Computed values

Crystal & Functional & Remark & Boron–hydrogen distance across the broken bond in the product [angstrom] & Mayer bond index for the cleaved B-H bond in the product & new Nb–H bond length in the product [angstrom] & Mayer's bond order for the new niobium-hydrogen bond in the reaction product & new B–N bond length in the product [angstrom] & Mayer's bond order for the new boron-nitrogen bond in the reaction product \\
\hline
the gas-phase addition Nb((CH3)3CN)(N(CH3)2)3 + BH3 → NbH(BH2NC(CH3)3)(N(CH3)2)3 & ωB97X-D3(BJ) & a species has a lower, rearranged form & 3.15 & 0.00 & 1.75 & 0.97 & 1.37 & 1.34 \\